DFT results

When Ag(111)/N-terminated TaN(11−21) (ε-TaN structure) is calculated with r2SCAN+rVV10, the work of interfacial separation per unit area is 1.69 J m-2, the W_ad (capped at 2γ_metal) is 1.69 J m-2, the contact angle (CA) is 68.7 ° and the interfacial spacing d is 1.95 Å. We ran r2SCAN+rVV10 with HSE06 band edges on spinel Mg₂GeO₄(110) on top of tetragonal SnO₂(100) and found that its hole barrier from Mg₂GeO₄ into SnO₂ is 0.185 eV and its electron barrier from SnO₂ into Mg₂GeO₄ is 2.58 eV. We ran r2SCAN+rVV10 with HSE06 band edges on orthorhombic BaI₂(100) on top of hexagonal WS₂(0001) and found that its hole barrier from BaI₂ into WS₂ is -1.70 eV and its electron barrier from WS₂ into BaI₂ is 0.696 eV. We ran r2SCAN+rVV10 on a hexagonal WS₂(0001)/hexagonal YCuO₂(11-20) stack and found that its interface separation energy is 0.462 J m-2, its minimum atom–atom distance between film and substrate is 2.93 Å and its interfacial dipole energy is 0.352 eV.